Computed values

At the HSE level, orthorhombic MoSi₂ (moly disilicide) (Pnma) shows a density of states within about 0.4 eV of the Fermi level of 0.060 states/eV per atom. According to rMS-RPBEl, a Mg(Si) center (9-fold site) in orthorhombic Nb₅Si₃ (pentaniobium trisilicide) (Fmmm) (1/12 substitution) has a density of states within about 0.4 eV of the Fermi level of 0.379 states/eV per atom. At the OFR2 level, a neutral C interstitial in TaIr7 (Fm-3m) (32-atom cell) shows a density of states within about 0.4 eV of the Fermi level of 0.713 states/eV per atom. At the GGA-PBEsol level, a Pb(Al) center in orthorhombic AlGd₃O (C222) (1/6 substitution) shows a density of states within about 0.4 eV of the Fermi level of 1.150 states/eV per atom, a net spin moment of the cell of 0.037 μB and a largest spin moment on one atom of 6.921 μB.